t-Hf0.5Zr0.5O2 (110) slab in vacuum (P42/nmc, 6 cation layers), indexed on a 3.6 × 3.6 × 5.2 Å cell, Hf and Zr in alternate planes, 2×1 cell, bare, held to its symmetry; r2SCAN+rVV10 (remark: not checked against measurements; keeps its phase only while its symmetry is held); average bond length of 2-fold coordinated surface O: 2.04 Å; average Bader charge of surface O_2c: -1.27 e; average bond length of 4-fold coordinated surface O: 2.25 Å; average Bader charge of surface O_4c: -1.34 e
free-standing ZrO2 slab (parent phase: polar orthorhombic Pca21, orientation: (010), cation layers: 6), uncapped slab with 1×2 periodicity, polar axis ∥ c; r2SCAN+rVV10 (remark: not checked against measurements); average bond length of 2-fold coordinated O at the surface with the higher vacuum level: 1.97 Å; mean atoms-in-molecules (AIM) charge per O atom bonded to 2 cations at the face whose vacuum level lies higher: -1.23 e; average bond length of 3-fold coordinated O at the surface with the higher vacuum level: 2.13 Å; mean atoms-in-molecules (AIM) charge per O atom bonded to 3 cations at the face whose vacuum level lies higher: -1.36 e; average bond length of 4-fold coordinated O at the surface with the higher vacuum level: 2.26 Å; mean atoms-in-molecules (AIM) charge per O atom bonded to 4 cations at the face whose vacuum level lies higher: -1.38 e
free-standing HfO2 slab (parent phase: monoclinic P21/c, orientation: (001), cation layers: 6), 1 added O (peroxo) per side per 26 Å² cell; r2SCAN+rVV10 (remark: not checked against measurements); average bond length of 2-fold coordinated surface O: 1.96 Å; average Bader charge of surface O_2c: -1.20 e; average bond length of 3-fold coordinated surface O: 2.08 Å; average Bader charge of surface O_3c: -1.29 e; average bond length of 4-fold coordinated surface O: 2.21 Å; average Bader charge of surface O_4c: -1.36 e